First-principles data

Calculations on an O atom (of a hydroxyl; neighbours In at 2.18 Å (which has 5 O), In at 2.20 Å (6 O); H at 0.970 Å; 0.97 Å from the defect) at interstitial H (charge +1; as a hydroxyl; nearest metals In at 2.6 Å, In at 2.6 Å, Ga at 2.8 Å, Zn at 3.4 Å and In at 3.5 Å) in amorphous InGaZnO4 of low density (4.75 g/cm³) with LAK on r²SCAN geometries (remark: such values missed their lab check; a learned potential made the glass) yield a ¹⁷O quadrupolar coupling constant C_Q of -6.78 MHz and a η (EFG) of 0.36.